With PBE0-D3(BJ)//ωB97X-D3(BJ), we obtain for gas-phase DEA to ScCl₃(py) forming ScCl₂(py)⁻ + Cl (py: pyridine) (remark: not checked against measurements; a ground state's spin is unsure) a thermochemical threshold energy at 0 K of 3.84 eV. Calculations on a gain peak (mostly the O-H stretch of OH bonded to Ga) in the infrared difference spectrum (after less before, reacting groups only, field normal to the surface, 20 cm-1 line width) of the step O-GaMe2* + H2O → O-GaMe(OH)* + CH4 (earlier: GaMe3 binds at O-H and loses Me as CH4) on amorphous InGaZnO₄ with a surface OH density of 6.9 nm⁻² (1.2 nm² supercell) with r2SCAN+rVV10 (remark: not checked against measurements; one small patch, and a learned potential made the glass; the product may have lower forms) yield an infrared intensity gained (per cell, as that of one line of the same height) of 8.0 km/mol. With DFT-HSE06, we obtain for Ti_Ge in ordered GeSe₀.₇₅S₀.₂₅ in P-1, triclinic (ordered alloy, 2i site coordinated by 1 S and 2 Se, mean distance 2.53 Å) (remark: less sure for a partly filled d or f shell; a charge may not be stable; this method missed its lab check) a transition level above valence band (0/-2) of 1.40 eV and a transition level below conduction band (0/-2) of 0.07 eV. Calculations on a Ga atom (bonded to 5 O; 2.76 Å from the defect) (the lower in coupling of 2 such) at interstitial H (charge -1; as a hydroxyl; nearest metals Ga at 2.6 Å, Ga at 2.6 Å, Ga at 2.8 Å, Ga at 2.8 Å and In at 3.0 Å) in amorphous In-Ga mixed oxide with a molar In-to-Ga ratio of 1:5 with LAK on r2SCAN geometries (remark: such values missed their lab check; a learned potential made the glass; the structure isn't a minimum in HSE06; metals trap two of the electrons, and in HSE06 such forms are almost never as stable as charge +1; includes a lasting rearrangement of the glass) yield a quadrupole coupling C_Q of ⁷¹Ga of -18.3 MHz. Calculations on gaseous TiCl(NH2) (name: amidochlorotitanium) with G0W0@ωB97X-D3(BJ)//ωB97X-D3(BJ) (remark: not checked against measurements) yield a binding energy of occupied level 7 (counted from the highest, with levels of like energy grouped) of 16.2 eV, a binding energy of occupied level 8 (counted from the highest, with levels of like energy grouped) of 23.5 eV and a binding energy of occupied level 9 (counted from the highest, with levels of like energy grouped) of 25.9 eV. Calculations on an O atom (of a hydroxyl; neighbours Zn at 1.99 Å (which has 4 O), In at 2.30 Å (6 O), In at 2.46 Å (6 O); H at 0.983 Å; 0.98 Å from the defect) at interstitial H (charge +1; as a hydroxyl; nearest metals Zn at 2.4 Å, Zn at 2.6 Å, In at 2.7 Å, In at 2.9 Å and In at 2.9 Å) in amorphous In-Zn mixed oxide with a molar In-to-Zn ratio of 2:1 (broadening of 1 eV, energy axis shifted so the ZnO peak matches experiment) with r2SCAN with half a core hole (remark: not checked against measurements; a learned potential made the glass) yield a peak cross-section of the O K-edge absorption (1st of 2 peaks) of 0.91 Mb and a peak cross-section of the O K-edge absorption (2nd of 2 peaks) of 1.21 Mb. Calculations on the reaction H2O(g) + H* → OH* + H2(g) (exchange with a surface group; the molecule's H atom bonds to the surface group's H atom, and the rest of the molecule stays on the surface) at a surface Al atom on otherwise bare AlN(10-10) (surface cell area 1.23 nm²) with HSE06-D3(BJ)//r2SCAN+rVV10 (remark: not checked against measurements) yield an adsorption energy before reaction (negative if bound) of -1.53 eV, a reaction energy (from the separated reactants to the separated products) of -1.02 eV, a reaction energy (from the separated reactants to the adsorbed products, before desorption) of -1.31 eV and a desorption energy of the gaseous product of 0.30 eV. With DFT-r2SCAN, we obtain for a Zn atom (bonded to 4 O; 3.56 Å from the defect) at interstitial H (charge +1; as a hydroxyl; nearest metals Zn at 2.4 Å, Zn at 2.5 Å, Zn at 2.5 Å, Zn at 2.6 Å and In at 2.7 Å) in amorphous In-Zn mixed oxide with a molar In-to-Zn ratio of 1:5 (remark: such values missed their lab check; a learned potential made the glass) a quadrupole coupling C_Q of ⁶⁷Zn of 13.7 MHz and a field-gradient asymmetry η of 0.14.